FePd6Ti in P63/mmc, No. 194 was studied in DFT-r2SCAN, where its spin-spiral energy gain over the lowest collinear state equals 0.0 meV per magnetic atom, its magnitude of the spin-spiral wave vector q equals 0 ° per nm and its deviation from collinearity of the nearest mutually rotated spins in the spin spiral equals 0.00 °.
Within r²SCAN+U, La7Ti4OsO21 in P-3c1 is found to have a spin-spiral energy gain over the lowest collinear state of 2.3 meV per magnetic atom, a magnitude of the spin-spiral wave vector q of 429 ° per nm, a pitch length of the magnetic spiral of 8 Å and a deviation from collinearity of the nearest mutually rotated spins in the spin spiral of 60 °.
CuFeGaO5Rh in P3m1, No. 156 was studied in r²SCAN+U+rVV10, where its spin-spiral energy gain over the lowest collinear state equals 0.2 meV per magnetic atom.
Within DFT-r2SCAN, Br9Cs3Cu2 in R-3c, No. 167 is found to have a spin-spiral energy gain over the lowest collinear state of 1.8 meV per magnetic atom, a magnitude of the spin-spiral wave vector q of 226 ° per nm and a pitch length of the magnetic spiral of 16 Å.
Within r²SCAN+U, Ba8CuO24W3Y4 in I4/mmm, No. 139 is found to have a spin-spiral energy gain over the lowest collinear state of 0.0 meV per magnetic atom, a fraction of the spin-twist energy cost canceled by competing exchange interactions of 100 %, a deviation from collinearity of the nearest mutually rotated spins in the spin spiral of 0.00 ° and a magnitude of the spin-spiral wave vector q of 0 ° per nm.
CaFe8In4V2O24 in P-3m1 was studied in r²SCAN+U, where its spin-spiral energy gain over the lowest collinear state equals 11.3 meV per magnetic atom, its magnitude of the spin-spiral wave vector q equals 361 ° per nm, its pitch length of the magnetic spiral equals 10 Å and its deviation from collinearity of the nearest mutually rotated spins in the spin spiral equals 60 °.
BaGd2K2O5 in R3m, No. 160 was studied in DFT-r2SCAN, where its spin-spiral energy gain over the lowest collinear state equals 0.5 meV per magnetic atom.
Ca7O14SrV6 in R-3, No. 148 was studied in r²SCAN+U, where its spin-spiral energy gain over the lowest collinear state equals 4.1 meV per magnetic atom, its magnitude of the spin-spiral wave vector q equals 294 ° per nm, its pitch length of the magnetic spiral equals 12 Å and its deviation from collinearity of the nearest mutually rotated spins in the spin spiral equals 85 °.
Within DFT-r2SCAN, Fe3CoIr2 in P-3m1 is found to have a spin-spiral energy gain over the lowest collinear state of 0.0 meV per magnetic atom, a magnitude of the spin-spiral wave vector q of 0 ° per nm, a deviation from collinearity of the nearest mutually rotated spins in the spin spiral of 0.00 ° and a fraction of the spin-twist energy cost canceled by competing exchange interactions of 40 %.
Within DFT-r2SCAN, Cd3KLiLu3Mn2S13Tl3Zn in P3m1, No. 156 is found to have a spin-spiral energy gain over the lowest collinear state of 10.2 meV per magnetic atom, a magnitude of the spin-spiral wave vector q of 604 ° per nm, a pitch length of the magnetic spiral of 6 Å and a deviation from collinearity of the nearest mutually rotated spins in the spin spiral of 60 °.
Within r²SCAN+U, AsF5MnSr3 in R-3m, No. 166 is found to have a spin-spiral energy gain over the lowest collinear state of 7.8 meV per magnetic atom, a pitch length of the magnetic spiral of 13 Å, a deviation from collinearity of the nearest mutually rotated spins in the spin spiral of 61 ° and a magnitude of the spin-spiral wave vector q of 283 ° per nm.
AlCoFe2In3O10 in P2/m, No. 10 was studied in r²SCAN+U, where its spin-spiral energy gain over the lowest collinear state equals 5.6 meV per magnetic atom, its pitch length of the magnetic spiral equals 9 Å, its deviation from collinearity of the nearest mutually rotated spins in the spin spiral equals 66 ° and its magnitude of the spin-spiral wave vector q equals 401 ° per nm.